Simulation summary

compound, system, theory, remark, result
clean (110)-oriented GaSb surface, "reaction Ga(C2H5)3(g) → Ga(C2H5)2* + C2H5* (dissociative adsorption; Ga(C2H5)2 goes to the Sb atom and C2H5 to the Ga atom) at two bonded surface atoms (bare Ga and bare Sb), cell cross-section 1.58 nm² parallel to the surface", transition-state theory on ωB97M-V//r2SCAN+rVV10, r2SCAN+rVV10 missed its lab check on barriers, log10 of the rate constant in s⁻¹ from the adsorbed state at 400 °C 9.5; log10 of the rate constant in s⁻¹ from the adsorbed state at 550 °C 9.9; log10 of the rate constant in s⁻¹ from the adsorbed state at 700 °C 10.3
"alpha-cristobalite SiO2 (101) surface, single silanol coverage 4.9 /nm²", "reaction O-WCl4* + H2O + H2O → O-WCl3(OH)* + HCl + H2O (co-reactant's ligand exchange; following O-H* + WCl5 → O-WCl4* + HCl; the grafted W is bonded to one O and one OH of the surface), cell cross-section 1.63 nm² parallel to the surface", transition-state theory on r2SCAN+rVV10, this method missed its lab check on barriers; a higher saddle may lie on the way; a lower path may exist; the products lie above the transition state; the saddle may be that of another motion, log10 of the rate constant in s⁻¹ from the adsorbed state at 100 °C -2.0; log10 of the rate constant in s⁻¹ from the adsorbed state at 200 °C 1.7; log10 of the rate constant in s⁻¹ from the adsorbed state at 300 °C 4.0; log10 of the rate constant in s⁻¹ from the adsorbed state at 400 °C 5.7